DFT results

Compound  Symmetry  Case  Theory  Result
smithsonite (zinc carbonate)  R-3c  -  PBE+U  highest zone-centre vibration of the computed cell 1370 cm⁻¹
ordered GaSe0.5S0.5  C2/m  free-standing 2D crystal, 1 layer  LDA  ionization energy 6.15 eV